Computed values

[DFT-r2SCAN] LiP [P21/c]: RMS atomic displacement (Li, a axis, 298 K) = 0.157 angstrom, root-mean-square displacement of lithium atoms along b at 298 K = 0.129 angstrom, square root of the c-axis mean-square displacement (MSD) of Li at 298 K = 0.167 angstrom, RMS atomic displacement (P, a axis, 298 K) = 0.101 angstrom, root-mean-square displacement of phosphorus atoms along b at 298 K = 0.098 angstrom, square root of the c-axis mean-square displacement (MSD) of P at 298 K = 0.102 angstrom
[HSE06 with spin–orbit coupling] BaSr2Si3O9 [P-1], holes: S (600 K, doping 1e+18 cm⁻³) = 721 μV/K, S (600 K, doping 1e+19 cm⁻³) = 522 μV/K, S (600 K, doping 1e+20 cm⁻³) = 323 μV/K, S (600 K, doping 1e+21 cm⁻³) = 110 μV/K
[r2SCAN with spin–orbit coupling] monoclinic La4Te3S4 [C2/m, no. 12]: undoped Seebeck coefficient α at 900 K (scattering rate ∝ DOS) = -1049 μV/K
[DFT-r2SCAN] HfCuSi2 [P4/nmm]: rate of change of the top mode's frequency with pressure = 4.0 cm-1/GPa, Grueneisen coefficient of the highest-lying vibrational mode = 1.59, minimum mode Grüneisen parameter for frequencies at or above 50 cm-1 = 1.12, elastic bulk modulus = 141 GPa
[DFT-r2SCAN] MgSbAsO6 [P-31c], at 300 K: lattice thermal conductivity along the a axis within a single 100 nm grain = 9.2 W/(m K), lattice thermal conductivity along the b axis within a single 100 nm grain = 9.2 W/(m K), grain-interior phonon thermal conductivity parallel to c at 100 nm grain size = 3.9 W/(m K)
[r2SCAN+U and HSE06] LiLa2FeO6 [R-3]: ωLO,max = 691 cm-1
[r2SCAN+U] maricite sodium iron(II) phosphate: nearest-neighbour P–O distance = 1.53 angstrom, nearest-neighbour Fe–O distance = 2.00 angstrom, nearest-neighbour Na–O distance = 2.32 angstrom
[DFT-r2SCAN] BaAg2GeS4 [I-42m]: powder SHG coefficient = 7.52 pm/V, maximum SHG coefficient d for parallel pump and harmonic polarizations = 10.3 pm/V, Miller's delta = 0.060 pm/V
[r2SCAN+rVV10] orthorhombic Hf2Sb2S7 [Imm2, no. 44] (remark: has imaginary modes; without LO-TO splitting): highest-frequency Γ mode without LO–TO splitting = 377 cm-1
[r2SCAN+rVV10] BiSb3Se6 [P21/m]: nearest-neighbour Sb–Se distance = 2.59 angstrom, nearest-neighbour Bi–Se distance = 2.82 angstrom
[r2SCAN+rVV10] orthorhombic Rb3Cu2Cl7 [Ccce, no. 68], at T = 300 K: κ_lat = 0.61 W/(m K), lattice thermal conductivity without isotope scattering = 0.61 W/(m K), κL at 100 nm grain size = 0.54 W/(m K), lattice component of thermal diffusivity = 0.40 mm²/s, CV per unit volume = 1.54 MJ/(m³ K), heat-capacity-weighted relative anharmonic linewidth (% of phonon frequency) = 7.0
[r2SCAN+U] triclinic FeVO4·H2O [P-1, no. 2]: vibrational free energy at 50 K = 125 meV per atom, vibrational free energy at 100 K = 124 meV per atom, vibrational free energy at 200 K = 117 meV per atom, vibrational free energy at 298 K = 104 meV per atom, vibrational free energy at 600 K = 32 meV per atom, vibrational free energy at 1000 K = -113 meV per atom
[r2SCAN+rVV10] monoclinic SnSiS3 [P21/c, no. 14]: RMS atomic displacement (S, a axis, 298 K) = 0.120 angstrom, root-mean-square displacement of sulfur atoms along b at 298 K = 0.141 angstrom, square root of the c-axis mean-square displacement (MSD) of S at 298 K = 0.108 angstrom
[DFT-r2SCAN] NiAs-type PtSn: rms vibrational amplitude of platinum along a single axis at T = 0 K = 0.032 angstrom, rms vibrational amplitude of tin along a single axis at T = 0 K = 0.036 angstrom
[HSE06 with spin–orbit coupling] MgHgO2 [R-3m], electrons: S (900 K, doping 1e+18 cm⁻³) = -693 μV/K, S (900 K, doping 1e+19 cm⁻³) = -495 μV/K, S (900 K, doping 1e+20 cm⁻³) = -298 μV/K, S (900 K, doping 1e+21 cm⁻³) = -117 μV/K
[DFT-r2SCAN] Ba6CeO8 [Fm-3m], at 300 K: median mean free path of heat carriers = 7.7 nm, median group velocity of heat-carrying phonons = 2.4 km s⁻¹, median lifetime of the phonons responsible for heat conduction = 4.1 ps
[DFT-r2SCAN] HgWO4 [C2/c]: rms vibrational amplitude of mercury along a single axis at T = 298 K = 0.101 angstrom, rms vibrational amplitude of tungsten along a single axis at T = 298 K = 0.079 angstrom, rms vibrational amplitude of oxygen along a single axis at T = 298 K = 0.107 angstrom
[DFT-r2SCAN] cubic CaHfF6 [Fm-3m, no. 225]: position of the strongest infrared absorption band = 486 cm-1, infrared intensity IIR of the strongest IR-active phonon = 1862 km/mol, sum of IR intensities = 2571 km/mol, ωLO,max = 600 cm-1
[r2SCAN with spin–orbit coupling] Ag2S3 [Fdd2], holes (remark: The undoped crystal's own electrons and holes change the coefficient by 10 μV/K or more up to 10¹⁸ per cm³ at 900 K, and the second set's often at heavier doping and lower temperature too. Those values hang on the gap, and on giving electrons and holes the same relaxation time. r2SCAN usually makes a gap too narrow. HSE06 gives these bands a gap of 1.71 eV): S (600 K, doping 1e+18 cm⁻³) = 522 μV/K, S (600 K, doping 1e+19 cm⁻³) = 326 μV/K, S (600 K, doping 1e+20 cm⁻³) = 148 μV/K, S (600 K, doping 1e+21 cm⁻³) = 39 μV/K
[r2SCAN+U] tetragonal CaMg30VO32 [P4/mmm, no. 123], at T = 300 K: phonon frequency below which 50% of the heat is carried for a grain size of 100 nm = 170 cm-1, phonon frequency below which 90% of the heat is carried for a grain size of 100 nm = 342 cm-1
[r2SCAN with spin–orbit coupling] monoclinic La2GaAlO6 [C2/m, no. 12], free carriers (electrons): S (300 K, doping 1e+18 cm⁻³) = -451 μV/K, S (300 K, doping 1e+19 cm⁻³) = -258 μV/K, S (300 K, doping 1e+20 cm⁻³) = -96 μV/K, S (300 K, doping 1e+21 cm⁻³) = -21 μV/K
[r2SCAN with spin–orbit coupling] orthorhombic Ba2Ge5N8 [Pmn21, no. 31], free carriers (electrons): maximum S²σ/τ at room temperature = 2.2 ×10¹⁰ W/(m K² s), maximum S²σ/τ at 600 K = 6.0 ×10¹⁰ W/(m K² s), maximum S²σ/τ at 900 K = 11 ×10¹⁰ W/(m K² s)
[r2SCAN+rVV10] orthorhombic Sr2ZnP2 [Cmc21, no. 36], at T = 300 K: lattice thermal conductivity along the a axis within a single 100 nm grain = 1.6 W/(m K), lattice thermal conductivity along the b axis within a single 100 nm grain = 0.55 W/(m K), grain-interior phonon thermal conductivity parallel to c at 100 nm grain size = 1.2 W/(m K)
[r2SCAN+rVV10] BiMgO2F [P4mm], at 300 K: κ_lat = 7.6 W/(m K), lattice thermal conductivity without isotope scattering = 7.6 W/(m K), κL at 100 nm grain size = 4.3 W/(m K), lattice component of thermal diffusivity = 3.2 mm²/s, CV per unit volume = 2.40 MJ/(m³ K), heat-capacity-weighted relative anharmonic linewidth (% of phonon frequency) = 3.2